Calculations on Fe₂CoPd (space group P4/mmm, tetragonal) (-0.8% uniaxial strain parallel to [100]) with MACE-MPA-0 (machine-learned potential) yield an energy difference ΔE with respect to the unstrained lattice of 0.258 meV atom⁻¹ and a uniaxial stress σ (positive in tension) of -0.816 GPa.
Calculations on InGaPAs (space group Cm, monoclinic) (+3% equibiaxial strain in (001)) with PET-OMat-S (machine-learned potential) yield an energy difference ΔE with respect to the unstrained lattice of 14.38 meV atom⁻¹ and an average in-plane stress (σ_xx + σ_yy)/2 (tensile > 0) of 2.972 GPa.
With PET-OMat-S+D3(BJ) (machine-learned potential), we obtain for La2TaNbO8 (space group C2) (-0.75% biaxial strain in the (100) plane) an energy difference ΔE with respect to the unstrained lattice of 0.849 meV atom⁻¹ and an average in-plane stress (σ_xx + σ_yy)/2 (tensile > 0) of -1.382 GPa.
Calculations on marcasite-type FeSe2 (space group Pnnm) (+1.5% uniaxial strain along [001]) with DFT-PBE (remark: doubtful) yield an energy difference ΔE with respect to the unstrained lattice of 2.204 meV atom⁻¹ and a uniaxial stress σ (positive in tension) of 2.910 GPa.
With SevenNet-l3i5 (machine-learned potential), we obtain for AlBN₂ (space group P3m1, trigonal) (-2.4% biaxial (0001) strain at constant perpendicular cell length) an energy difference ΔE with respect to the unstrained lattice of 17.95 meV atom⁻¹ and an average in-plane stress (σ_xx + σ_yy)/2 (tensile > 0) of -15.23 GPa.
Calculations on LiH (space group Fm-3m) (+3% uniaxial strain along [110], other dimensions held) with DFT-PBE yield an energy difference ΔE with respect to the unstrained lattice of 1.682 meV atom⁻¹ and a uniaxial stress σ (positive in tension) of 2.667 GPa.
Calculations on γ-P3N5 (space group Imm2) (-1.2% biaxial strain in the (001) plane) with DFT (LDA) yield an energy difference ΔE with respect to the unstrained lattice of 5.084 meV atom⁻¹ and an average in-plane stress (σ_xx + σ_yy)/2 (tensile > 0) of -7.340 GPa.
With DFT-PBEsol, we obtain for tantalum dioxyfluoride (TaO₂F) (space group P4/mmm, tetragonal) (-0.75% uniaxial strain parallel to [110]) an energy difference ΔE with respect to the unstrained lattice of 0.618 meV atom⁻¹ and a uniaxial stress σ (positive in tension) of -1.563 GPa.
With PET-MAD-S 1.6 (machine-learned potential), we obtain for AuCuSn₂ (space group P3̄m1, trigonal) (+1.6% biaxial (0001) strain at constant perpendicular cell length) an energy difference ΔE with respect to the unstrained lattice of 5.807 meV atom⁻¹ and an average in-plane stress (σ_xx + σ_yy)/2 (tensile > 0) of 2.723 GPa.
Calculations on titanium dioxide (TiO₂) (space group Fd3̄m, cubic) (-1.5% equibiaxial strain in (001)) with PET-OMAD-S+D3(BJ) (machine-learned potential) yield an energy difference ΔE with respect to the unstrained lattice of 1.915 meV atom⁻¹ and an average in-plane stress (σ_xx + σ_yy)/2 (tensile > 0) of -0.857 GPa.
With PET-MAD-S 1.6 (machine-learned potential), we obtain for Pt₃PdGe₂Si₂ (space group Pm, monoclinic) (-0.75% equibiaxial strain in (010)) an energy difference ΔE with respect to the unstrained lattice of 0.959 meV atom⁻¹ and an average in-plane stress (σ_xx + σ_yy)/2 (tensile > 0) of -1.244 GPa.
Calculations on HfZr₂NbO₈ (space group P4̄m2, tetragonal) (+3% equibiaxial strain in (110)) with PET-OMat-S (machine-learned potential) yield an energy difference ΔE with respect to the unstrained lattice of 19.70 meV atom⁻¹ and an average in-plane stress (σ_xx + σ_yy)/2 (tensile > 0) of 8.571 GPa.